[optB88-vdW//rev-vdW-DF2] CH3C(O)NCH/Ir(111) (remark: the same calculation in rev-vdW-DF2 missed its lab check): reaction energy of formation from gaseous CH4, NH3, H2O and H2 = 3.09 eV
[HSE06 (partly with r2SCAN force constants) + T-matrix and Boltzmann transport] bixbyite diindium trioxide [Ia-3, no. 206], indium-site tungsten (W_{In}), In(C2) site, q = +3, without phonon-carrier scattering, n_def = 1e20 cm⁻³ (remark: the same calculation in r2SCAN missed its lab check on dopants that give free carriers): κ_L (300 K, defect mass perturbation only) = 12.2 W/(m K)
[rev-vdW-DF2] PtF5 adsorbed on Si-terminated PtSi(011) (axes b < a < c) (remark: this method missed its lab check; some starts fell apart, so it may be short-lived): adsorption energy, with more negative values meaning stronger binding = -6.39 eV, formation energy with Pt(s), HF(g) and H2(g) as reference states = 1.47 eV
[r2SCAN+rVV10] Si(100)-(2×1), with one F on each dimer atom, etch step F2(g) → F (on a further Si) + F (on its neighbour Ge and a further Si), with the surface's Ge-Si parted (the first reaction of F2 near the Si-Ge dimer bond of (*Ge)2(*GeF)SiF; Ge in place of three of the site's Si neighbours), 1.18 nm² cell (remark: this method missed its lab check on barriers; another bond may react more easily): E_a from the adsorbed state = 0.06 eV, energy of the transition state relative to the isolated reactants = -0.14 eV, E_a,rev = 5.72 eV, E_a,overall (largest rise from any state to a later one) = 0.06 eV
[transition-state theory on optB88-vdW//r2SCAN+rVV10] bare TiN(100) slab, reaction [C4H10N]* + MoO2Cl2 → Cl* + [C4H10N]MoO2Cl* at a full inhibitor layer of butylamine (bound by BuNH2 → C4H10N* + ½ H2; 5.6 per nm²), A = 1.78 nm², P = 10 Pa (remark: not checked against measurements; from a constrained structure, not a true saddle; the top may be a constrained point on the way into the layer; with estimated vibrations): common logarithm of the net per-site reaction rate in s⁻¹ at 250 °C, competition from other reactions ignored = 0.4, common logarithm of the net per-site reaction rate in s⁻¹ at 400 °C, competition from other reactions ignored = 0.2, common logarithm of the net per-site reaction rate in s⁻¹ at 550 °C, competition from other reactions ignored = 0.1
[ωB97M-V//ωB97X-D3(BJ)] gas-phase electron-impact dissociative ionization SnCl(OH)2 + e⁻ → OH⁺ + SnCl(OH) + 2e⁻ (remark: not checked against measurements): thermodynamic threshold energy at 0 K = 14.72 eV
[r2SCAN+rVV10//rev-vdW-DF2] Si(CH3)3(N(C(CH3)(NCH3))(CH3))/Co(0001) (remark: the same calculation in rev-vdW-DF2 missed its lab check): adsorption energy, with more negative values meaning stronger binding = -1.67 eV, reaction energy of formation from gaseous CH4, NH3, SiH4 and H2 = 3.92 eV
[r2SCAN+rVV10] substitutional Cl at one S site next to a vacant S site in the same S plane of freestanding single-layer 2H-WS2 (remark: not checked against measurements): neutral formation energy from Cl2 gas and α-S = 4.05 eV
[transition-state theory on r2SCAN+rVV10] bare Cu(111), reaction Ta(NMe2)5 → C10H29N5Ta* + H* (by C-H scission; Ta(NMe2)5 = pentakis(dimethylamido)tantalum), 0.88 nm² cell, gas at 10 Pa (remark: this method missed its lab check on sticking probabilities; assumes that the H is carried off; crowded by its periodic images): common logarithm of the net per-site reaction rate in s⁻¹ at 150 °C, competition from other reactions ignored = 4.1, common logarithm of the net per-site reaction rate in s⁻¹ at 250 °C, competition from other reactions ignored = 4.0, common logarithm of the net per-site reaction rate in s⁻¹ at 350 °C, competition from other reactions ignored = 3.8, common logarithm of the net per-site reaction rate in s⁻¹ at 450 °C, competition from other reactions ignored = 3.4
[ωB97X-D3(BJ)] homogeneous gas reaction MoO2Br2 + SiH4 → Mo(SiH3O)(OH)Br2 (addition route): interatomic distance of the former H–Si bond in the product = 4.84 Å, H-Si Mayer BO (cleaved bond, product) = 0.00, product H-O bond length (bond formed by the reaction) = 0.97 Å, MBO(H–O) for the new bond in the product = 0.93, product Si-O bond length (bond formed by the reaction) = 1.67 Å, MBO(Si–O) for the new bond in the product = 0.98
[r2SCAN+rVV10] wurtzite Al0.75Sc0.25N alloyed with Hf at 8.33% of the metal sites and C at 8.33% of the non-metal sites, zero external stress, random alloy modelled by one Al32Sc12Hf4C4N44 SQS: mean q_B(Al) = 2.48 e, mean q_B(Hf) = 2.28 e, mean q_B(Sc) = 1.88 e, mean q_B(N) = -2.28 e, mean q_B(C) = -2.70 e
[rev-vdW-DF2] O on Sb's site in free-standing monolayer antimonene (buckled honeycomb) (remark: depends on the cell's size; not checked against measurements): formation energy for charge state q = 0, with μ_Sb from solid Sb and the other species referenced to O2 gas = -0.71 eV, formation energy when neutral (with Sb from the monolayer itself and the rest from the elements) = -0.51 eV
[r2SCAN meta-GGA] amorphous oxide with a metal composition of In:Ga:Zn = 2:1:2, In atom (bonded to 5 O; 2.52 Å from the defect) at an O vacancy holding one H (charge -1; as H on metal; the missing O was bonded to 1 In, 1 Ga and 2 Zn; nearest metals Ga at 1.5 Å, In at 1.9 Å, Zn at 2.2 Å, In at 3.0 Å and In at 3.6 Å) (remark: such values missed their lab check, which had only other elements; a learned potential made the glass; metals trap two of the electrons, and in HSE06 such forms are almost never as stable as charge +1; the sign means little, as η is near 1): ¹¹⁵In quadrupole coupling C_Q (eQV_zz/h) = -331 MHz, η_Q = 0.93
[rev-vdW-DF2//r2SCAN+rVV10] a-SiO2 (4.1 OH/nm²), reaction O-H* + Ru(tmm)(CO)3 → O-Ru(CO)3(tmm·H)* (Ru(tmm)(CO)3 = tricarbonyl(trimethylenemethane)ruthenium) at a full inhibitor layer of butylphosphonic acid (bound by BuPO3H2 + OH* → PC4H10O3* + H2O; 3.4 per nm²), less one molecule per cell,, surface cell area 1.45 nm² (remark: not checked against measurements; one patch of a glass that a learned potential made; the slab has a lower form): apparent barrier (transition state vs. separated reactants) = 1.21 eV, activation barrier relative to the adsorbed state = 1.81 eV, ΔE_TS = E_TS(with inhibitor) − E_TS(without inhibitor), best site on each surface = 0.97 eV, ΔE_rxn (separated reactants → adsorbed products) = 0.33 eV
[ωB97M-V//ωB97X-D3(BJ)] reactant complex of the gas-phase reaction Hf(CH3)2Cp2 + Si(OH)2(OSiH3)2 → Hf(OSi(OH)(OSiH3)2)(CH3)Cp2 + CH4, singlet; second reactant: a molecular model of a geminal silanol; surface modeled: silica (remark: not checked against measurements): relative enthalpy ΔH at 298 K (isolated reactants taken as zero) = -30.6 kJ mol⁻¹
[B2GP-PLYP-D3(BJ)//ωB97X-D3(BJ)] gas-phase dissociative electron attachment e⁻ + GaCl3(NCMe) → GaCl2(NCMe)⁻ (as loosely held pieces) + Cl, NCMe: acetonitrile (remark: not checked against measurements): thermodynamic threshold energy at 0 K = 1.49 eV